First-principles data

r2SCAN+rVV10 gives Ta$_{5}$Si$_{3}$(110) on top of TeO$_{3}$(01$\bar{1}$2) a shortest distance across of 1.63 Å and an interface dipole of -2.92 eV. r2SCAN+rVV10 gives YCu$_{5}$(10$\bar{1}$0) on top of Cu$_{3}$PSe$_{4}$(010) a shortest distance across of 2.29 Å and an interface dipole of -1.40 eV. r2SCAN+rVV10 gives NiSi(011) on top of Cu$_{2}$HgSiS$_{4}$(110) a shortest distance across of 2.16 Å and an interface dipole of 0.279 eV. r2SCAN+rVV10 predicts that Sb(0001) on top of BaF$_{2}$(111) has a shortest distance across of 3.45 Å and an interface dipole of 0.262 eV. r2SCAN+rVV10 gives I-4 ZnAl2Se4(001) on P41212 SiO2(001), fit 2 a shortest distance across of 1.74 Å. r2SCAN+rVV10 gives P-6m2 NbN(10-10) on Pmn21 Cu2ZnSiS4(010) a shortest distance across of 1.98 Å and an interface dipole of 0.266 eV. r2SCAN+rVV10 predicts that Re(0001) on top of SnSe(100) (Pnma) has a shortest distance across of 2.54 Å and an interface dipole of 0.851 eV. r2SCAN+rVV10 gives P63/mmc Hf(10-11) on Pnma LaInO3(100) a shortest distance across of 2.05 Å and an interface dipole of 1.05 eV. r2SCAN+rVV10 predicts that ScAs(100) on top of BaO(100) has a shortest distance across of 2.13 Å and an interface dipole of 3.48 eV. r2SCAN+rVV10 gives Co$_{2}$AlSi$_{2}$(01$\bar{1}$1) on top of tetragonal BaTiO$_{3}$(100) a shortest distance across of 1.72 Å and an interface dipole of 0.363 eV. r2SCAN+rVV10 predicts that P42/mnm TaO2(100) on R-3c AlF3(0001), fit 3 has a shortest distance across of 1.89 Å and an interface dipole of -2.26 eV. r2SCAN+rVV10 predicts that TmTl(100) on top of GeSb$_{2}$Te$_{4}$(0001), lattice match 2 has a shortest distance across of 2.95 Å and an interface dipole of -0.854 eV. r2SCAN+rVV10 gives Ti(0001) on top of YScO$_{3}$(100) a shortest distance across of 1.90 Å and an interface dipole of 2.24 eV. r2SCAN+rVV10 gives hexagonal C(0001) on top of SrGa$_{2}$Te$_{4}$(110), lattice match 2 a shortest distance across of 3.52 Å and an interface dipole of -0.329 eV. r2SCAN+rVV10 predicts that Fm-3m Al(111) on P42/nmc HfO2(101), fit 2 has a shortest distance across of 1.82 Å and an interface dipole of 0.936 eV. r2SCAN+rVV10 gives TiC(100) on top of LaOS(201) a shortest distance across of 1.79 Å and an interface dipole of 0.0871 eV.